Calculated properties

Ir2Mg2SrB [P4/mmm, #123] / r2SCAN meta-GGA / calculated VBM–CBM gap 0.00 eV
RbBe2(BO3)F2 [R32] / r2SCAN meta-GGA / in-plane (ab) electron effective mass 0.61 m0 / m_e*[001] 0.48 m0
TaK2FrPo4 [I-42m, #121] / r²SCAN shifted to the HSE06 gap with spin–orbit coupling / refractive index at 589 nm (E ⊥ c) 2.93 / c-axis refractive index at 589 nm 2.83
Sn2MnNaCl8 [P2/m, #10] / r²SCAN+U+rVV10 / formation energy from the elements -1.33 eV per atom
NbVO4 [C2221] / r²SCAN+U (remark: elastically unstable) / stiffness coefficient c11 291 GPa / stiffness coefficient c12 177 GPa / stiffness coefficient c13 121 GPa / stiffness coefficient c22 278 GPa / stiffness coefficient c23 117 GPa / stiffness coefficient c33 189 GPa
TaFe3Ra3Si2O14 [P321, #150] / HSE06 hybrid DFT / calculated smallest direct gap 4.26 eV / calculated SOC-corrected band gap 4.08 eV
MoVB2 [Amm2, #38] / r2SCAN meta-GGA / stiffness coefficient c44 229 GPa / stiffness coefficient c55 215 GPa / stiffness coefficient c66 268 GPa
Be2Au2Cu3 [C2/m, #12] / r2SCAN meta-GGA / plasma frequency 6.80 eV / r.m.s. Fermi speed 9.51 ×10⁵ m/s / ρλ 10.5 ×10⁻¹⁶ Ω m² / ω_p,min 5.87 eV / maximum plasma frequency 8.02 eV / resistivity scaling figure of merit ρλ for the best axis 7.61 ×10⁻¹⁶ Ω m²
Au3Er3Sb4 [I-43d, #220] / r2SCAN meta-GGA / compression modulus 90 GPa
Zr7Ni10 [Cmce] / r2SCAN meta-GGA / compression modulus 158 GPa
PbCs2O3 [Cmcm, #63] / HSE06 hybrid DFT / calculated VBM–CBM gap 2.88 eV
anti-Th3P4-type Pr4As3 / r²SCAN+rVV10 (remark: 4f levels left out) / calculated VBM–CBM gap 0.00 eV
Pd2NaK3F9 [P-3m1, #164] / HSE06 hybrid DFT / calculated smallest direct gap 1.32 eV
Au2Ca2AsP [P-6m2, #187] / r2SCAN meta-GGA / mean net atomic charge of Ca from Bader analysis 1.48 e / mean net atomic charge of Au from Bader analysis -0.71 e / mean net atomic charge of As from Bader analysis -0.71 e / mean net atomic charge of P from Bader analysis -0.85 e
Y6S5 [C2/m, #12] / r2SCAN meta-GGA (remark: metallic, and in good metals electrons carry most of the heat) / electron thermal conductivity k_e at room temperature (WF law) 13 W/m·K / B/G 1.93 / compressional wave velocity 5.69 km s⁻¹ / shear wave velocity 3.15 km s⁻¹ / Debye velocity 3.51 km s⁻¹ / Debye temperature T_D 370 K / lower limit of lattice thermal conductivity 0.84 W/m·K
Co3NbB2 [P6/mmm, #191] / r2SCAN meta-GGA / nearest-neighbour Co–B distance 2.01 Å / nearest-neighbour Nb–B distance 2.77 Å
TaRhPtCu [I-4m2] / r2SCAN meta-GGA / per-atom electron population of the occupied Ta(5d) states 3.9 / band center ε_5d − E_F of occupied Ta states -3.38 eV / per-atom electron population of the occupied Rh(4d) states 8.3 / band center ε_4d − E_F of occupied Rh states -2.90 eV / per-atom electron population of the occupied Pt(5d) states 8.9 / band center ε_5d − E_F of occupied Pt states -4.25 eV
Au2NaCs3As2 [Pm, #6] / r²SCAN with spin–orbit coupling / hole-band spin splitting 54 meV / spin splitting Δ_CB 16 meV / conduction band spin splitting parameter α_c 0.39 eV Å
Cu3Ni2La2 [C2/m, #12] / r2SCAN meta-GGA / optical dielectric constant (real part, 633 nm) -1.8 / imaginary permittivity ε″ at 633 nm 18
SnGaMg4 [C2/m, #12] / r2SCAN meta-GGA / calculated SOC-corrected band gap 0.00 eV
Zr2ON2 [C2/m, #12] / r2SCAN meta-GGA / effective electron mass in the b direction 0.32 m0 / electron effective mass at 11° from [10−1] 0.65 m0 / electron effective mass at 15° from [101] 1.7 m0
UCu2Cs2Se4 [C2/m, #12] / r²SCAN+rVV10 / calculated VBM–CBM gap 0.53 eV
AuPd4Ca5 [P4/mmm, #123] / r2SCAN meta-GGA / formation energy from the elements -0.70 eV per atom
CuEuTeF [P4/nmm, #129] / r2SCAN meta-GGA / energy separation between the spin-up and spin-down valence band maxima 0.88 eV / E_CBM(opposite spin) − E_CBM 0.04 eV